Bi₂Sr₂O₂Te₃ (010) surface (C2/m), 6.4 Å thick film by vdW-DF2 (remark: doubtful: it includes the strain energy of another functional's geometry) -> surface formation energy 0.66 J m⁻²
perovskite HfSrS₃ (100) surface, 14.1 Å thick film by rVV10 (remark: doubtful: it includes the strain energy of another functional's geometry) -> surface formation energy 0.77 J m⁻²
YOs2Si2 (I4/mmm), (100) surface, 4.1 Å film by r2SCAN+SOC (remark: doubtful: it includes the strain energy of another functional's geometry) -> surface formation energy 2.48 J m⁻²
Zn₃Cd₂Se₅ (112̄0) surface (R3m), 6.1 Å thick film by WC (remark: doubtful: it includes the strain energy of another functional's geometry) -> surface formation energy 0.43 J m⁻²
CuGeAsS (112̄0) surface (R3m), 5.7 Å thick film by HSE06 (remark: doubtful: it includes the strain energy of another functional's geometry) -> surface formation energy 0.62 J m⁻²
BaSi₂ (101̄1) surface (P6/mmm), 14.5 Å thick film by LDA (remark: doubtful: it includes the strain energy of another functional's geometry) -> surface formation energy 0.56 J m⁻²
C49 TiSi2 (Cmcm), (110) surface, 13.6 Å film by PBEsol -> surface formation energy 2.11 J m⁻²
LaRuSn (C2/m), (001) surface, 9.9 Å film by PET-OMAD-S (machine-learned potential) -> surface formation energy 0.72 J m⁻²